Crystal, Symmetry, Functional, Result
Hf2Co3Ni3Si4, P6/mmm, r2SCAN meta-GGA, formation energy -0.61 eV per atom
AuF2Gd3O4, "P-1, no. 2", r2SCAN meta-GGA, formation energy -3.30 eV per atom
Al4OsRe2Rh2, "I4/mmm, no. 139", r2SCAN meta-GGA, formation energy -0.73 eV per atom
Na2Pd2Sn, "P-3m1, no. 164", r2SCAN meta-GGA, net magnetic moment 0.00 μB per atom